{"compound": "4H-SiC", "system": "Ga replacing Si (Ga_Si), 4H, charge state 0, S = 1/2, Si(h) site, approx. C1 symmetry", "method": "DD-PBE0 on HSE06 geometries", "net unpaired spin on all carbon atoms combined [electrons]": 0.93, "net unpaired spin on all gallium atoms combined [electrons]": 0.03, "net unpaired spin on all silicon atoms combined [electrons]": 0.04}
{"compound": "low quartz (SiO₂)", "system": "Ga replacing Si paired with C replacing O (Ga_Si–C_O), defect charge 0, electron spin 1/2, point symmetry ~C1", "method": "r2SCAN on HSE06 geometries", "net unpaired spin on all carbon atoms combined [electrons]": 0.76, "net unpaired spin on all gallium atoms combined [electrons]": 0.00, "net unpaired spin on all oxygen atoms combined [electrons]": 0.20, "net unpaired spin on all silicon atoms combined [electrons]": 0.04}
{"compound": "Si", "system": "H interstitial paired with the C interstitial (Hᵢ–Cᵢ), defect charge 0, electron spin 1/2, point symmetry ~C1", "method": "hybrid DFT (HSE06)", "net unpaired spin on all carbon atoms combined [electrons]": 0.02, "net unpaired spin on all hydrogen atoms combined [electrons]": 0.00, "net unpaired spin on all silicon atoms combined [electrons]": 0.98}